r²SCAN, for the best-conducting or the mean polarisation run on TbFeB [Pnma], wavelength: 633, thickness: 10 (remark: above a zero of ε1 at 1.44 eV that is too damped to count) finished: ħω_p of the lowest plasmon (most conductive polarisation or polarisation average) = 15.25 eV